Simulation summary

Compound & System & Theory & Remark & Result \\
\hline
Ge-doped stepped Ru(10-15) (one substitutional dopant in the top plane) & - & r2SCAN+rVV10 on rescaled rev-vdW-DF2 geometries & the same calculation in rev-vdW-DF2 missed its lab check on pure metals & E_sub (Ge replacing Ru, solid Ge and Ru as references) -2.26 eV; impurity segregation energy, E(this site) − E(same site type 3.9 Å deep) -2.40 eV \\
single Ti_Ir defect on a site 2.2 Å under the stepped (211) surface of Ir & - & BEEF-vdW on rescaled rev-vdW-DF2 geometries & the same calculation in rev-vdW-DF2 missed its lab check on pure metals & E_sub (Ti replacing Ir, solid Ti and Ir as references) -2.93 eV; impurity segregation energy, E(this site) − E(same site type 4.6 Å deep) -0.50 eV \\
Pd in place of one Al atom 4.9 Å below the Al/Sc-terminated Al3Sc(111) surface & - & rev-vdW-DF2 & this method missed its lab check on pure metals & E_sub (Pd replacing Al, solid Pd and Al as references) -0.89 eV \\
single antimony solute atom on a substitutional site 4.6 Å below the (110) surface of tantalum & - & BEEF-vdW on rescaled rev-vdW-DF2 geometries & the same calculation in rev-vdW-DF2 missed its lab check on pure metals & Sb-on-Ta defect formation energy E_f (chemical potentials: gas-phase SbH3 − 3/2 H2 for Sb, elemental solid for Ta) -1.47 eV \\
Ga-substituted Pd(100) (one host atom replaced in the top layer) & - & RPBE on rescaled rev-vdW-DF2 geometries & the same calculation in rev-vdW-DF2 missed its lab check on pure metals & Ga-on-Pd defect formation energy E_f (chemical potentials: gas-phase GaH3 − 3/2 H2 for Ga, elemental solid for Pd) -3.13 eV; impurity segregation energy, E(this site) − E(same site type 3.9 Å deep) 0.10 eV \\
single C_Si defect 1.5 Å beneath the Si-terminated CoSi2(111) surface & - & rev-vdW-DF2 & this method missed its lab check on pure metals; the thin clean slab is slightly more stable with its upper planes slid; a whole plane shifted sideways, so it may depend on the slab's size & ΔE for host + CH4(g) → host with C in place of one Si + 2 H2(g) + Si(s) 3.98 eV \\
Pt in place of one Mo atom 4.0 Å below the stepped Mo(321) surface & - & BEEF-vdW on rescaled rev-vdW-DF2 geometries & the same calculation in rev-vdW-DF2 missed its lab check on pure metals & E_sub (Pt replacing Mo, solid Pt and Mo as references) 0.35 eV \\
As in place of one Si atom 0.3 Å below the Si-terminated C49-TiSi2(021) surface & axes a < c < b & r2SCAN+rVV10 on rescaled rev-vdW-DF2 geometries & the same calculation in rev-vdW-DF2 missed its lab check on pure metals; the real surface would probably be partly covered by its own adatoms & As-on-Si defect formation energy E_f (chemical potentials: gas-phase AsH3 − 3/2 H2 for As, elemental solid for Si) -1.71 eV; impurity segregation energy, E(this site) − E(same site type 5.1 Å deep) -1.33 eV \\